compound  space group  case  method  result
gallium nitride  -  substitutional Mg on the Ga site complexed with substitutional Be on the Ga site  HSE06  metastable (0/-1) level relative to the valence band maximum 0.31 eV; metastable (0/-1) level's depth below the conduction band minimum 2.89 eV
LaSb1−xPx (x = 0.511)  Fm-3m, no. 225  chemically disordered alloy  HSE06  calculated band gap 0.0 eV
Ag2MgSiS4  I-4, no. 82  S vacancy  r²SCAN with HSE06 band edges  zero-phonon line energy E_ZPL for capture of an electron by the defect with charge +2 1.65 eV; lattice relaxation energy for electron capture by the +2 charge state 0.70 eV; ⟨ħω⟩ (e⁻ capture, initial q = +2) 34 meV; lower bound to the Huang-Rhys S factor for electron capture at a centre in charge state +2 20.7; classical barrier for nonradiative electron capture in the +2 charge state 0.33 eV; PL band maximum ħω_max for radiative capture of a CBM electron in charge state +2 0.96 eV
TcAl6  Cmcm, no. 63  (001) facet, terminated by a half-occupied layer of Al over 2 Al and, on the other side, terminated by a half-occupied layer of Al over TcAl2  r2SCAN  γ_avg 1.52 J/m²; azimuthally averaged mean surface stress (tensile > 0) 1.7 N/m